First-principles data

Rb4IF3 (Pm-3m) | DFT (LDA) | bulk modulus: 21 GPa
MgZnSe2 (R3m) | DFT-PBEsol | bulk modulus: 55 GPa